Computed values

Compound & Space group & Case & experimental value & Theory & Remark & Result \\
\hline
ZrS$_2$ & No. 137 & - & - & PBE+D2 & doubtful: it includes the strain energy of another functional's geometry & relative energy vs. the Fm-3m polymorph -64.53 meV per atom \\
PdZrGe$_2$Si$_2$ & No. 5 & - & - & r2SCAN+rVV10 & - & density of electronic states g(E) within roughly 0.2 eV on either side of the Fermi level 0.479 states/eV per atom \\
Co$_2$Sr$_2$BaO$_6$ & No. 139 & - & - & PBE+U & - & net magnetic moment μ 0.0 μ_B/atom \\
LaYIn2O6 & P3m1 & - & - & GW (G₀W₀@PBE) & - & computed band gap E$_g$ 2.5 eV \\
NbCrO$_4$ & No. 119 & under biaxial strain of +0.5% in the (110) plane & - & r2SCAN meta-GGA & - & lattice strain Δd/d$_0$ of the (110) planes -0.512 % \\
Mg$_2$KRbF$_6$ & No. 225 & - & - & MS2 & doubtful: it includes the strain energy of another functional's geometry & ΔE$_f$ -3.2 eV per atom \\
SbBiSeTe$_2$ & No. 160 & - & - & DFT-LDA & - & ΔE$_f$ -0.2 eV per atom \\
AgH4GaO4 & P2/m & - & - & DFT (PBE) & doubtful: it includes the strain energy of another functional's geometry & ΔE$_f$ -0.9 eV per atom \\
Ge$_2$SSe$_3$ & No. 5 & - & - & DFT (PBEsol) & - & effective mass of electrons 0.54 m0 \\
LaLi2In & Fm-3m & at 1 GPa & - & DFT (PBEsol) & - & density of electronic states g(E) within roughly 0.2 eV on either side of the Fermi level 0.268 states/eV per atom; avg. Fermi velocity v$_F$ 3.748 10⁵ m/s \\
LiAlTe2 & R-3m & - & - & SevenNet-l3i5 (machine-learned potential) & - & elastic stiffness coefficient c$_{44}$ 13.91 GPa; ν$_H$ 0.291; isotropic aggregate V$_P$ 3.528 km s⁻¹; aggregate shear-wave velocity V$_S$ 1.916 km s⁻¹; θ$_D$ from elastic constants 217.9 K \\
BaSrZr2O6 & P4/mmm & - & - & DFT (PBEsol) & - & V/N 14 Å3/atom \\
NiPtGeSi & No. 11 & under biaxial strain of -0.75% in the (100) plane & - & DFT (PBEsol) & - & density of electronic states g(E) within roughly 0.2 eV on either side of the Fermi level 0.338 states/eV per atom \\
InB$_2$Sb$_3$ & No. 156 & under an applied pressure of 1.5 GPa & - & r2SCAN meta-GGA & - & mass density 6.172 g/cc; mean NN distance 2.367 Å; B-site bond length averaged over the 4 nearest neighbours 2.233 Å \\
Cs4GaPCl12 & R-3m & - & - & DFT (PBEsol) & - & effective mass of electrons 1.19 m0 \\
MoWN$_2$ & No. 156 & - & - & DFT (PBEsol) & - & mass density 12.91 g/cc; mean NN distance 2.162 Å; a 2.835 Å; lattice constant c 22.74 Å \\
NiCl$_2$ & - & sheet & - & r2SCAN+rVV10 & - & electron affinity (EA) 4.9 eV \\
NaBiO2 & P63/mmc & - & - & r2SCAN meta-GGA & doubtful: it includes the strain energy of another functional's geometry & relative energy vs. the P4mm polymorph 153.7 meV per atom \\
AlInSe$_3$ & No. 12 & - & - & DFT (PBEsol) & doubtful: the gap is so narrow that the bands may be crossed or inverted & computed E$_g$ (direct) 0.077 eV \\
cubic PbCsI$_3$ & - & - & - & DFT-LDA & - & directionally averaged hole effective mass (harmonic mean) 0.083 m0 \\
CsBr & Pm-3m & on the lattice of CsCl & unstrained CsBr (CsCl structure, Pm-3m): static permittivity 6.68 (300 K, 500 Hz to 20 MHz) & DFT (PBEsol) & - & ε(0) 6 \\
rhombohedral WS$_2$ & - & under an applied pressure of 1.5 GPa & WS2 (3R, R3m) at ambient pressure: electronic permittivity 6.8 (along c, from reflectance at 0.83 um, at liquid-nitrogen temperature) & PBE+D3(BJ) & - & wavenumber of the lowest-lying optical phonon at the Brillouin zone centre (negative if imaginary) 299.4 1/cm; average electronic part of the relative permittivity 12.23 \\
ReMo$_3$S$_8$ & No. 44 & - & - & GFN1-xTB (tight binding) & doubtful: it relaxed to a cell whose proportions differ from the given one's by over 8% & wavenumber of the lowest-lying optical phonon at the Brillouin zone centre (negative if imaginary) 18.14 1/cm \\
Pb$_2$GeSi$_5$ & No. 35 & - & - & DFT (PBE) & doubtful & density of electronic states g(E) within roughly 0.2 eV on either side of the Fermi level 0.069 states/eV per atom \\